4H-SiC, silver replacing silicon, 4H polytype, charge +1, spin 1, on the hexagonal site of Si, about C1 symmetry, nucleus: C with 3 Si at 1.85 to 1.89 Å and 1 Ag at 2.12 Å, 3.51 Å from the atom with the most spin / r²SCAN on HSE06 geometries (remark: in a test radical the isotropic part was over 25% off the all-electron value) / isotropic ¹³C hyperfine coupling a: 21.5 MHz / axial ¹³C hyperfine coupling b (A∥ = a + 2b): 12.4 MHz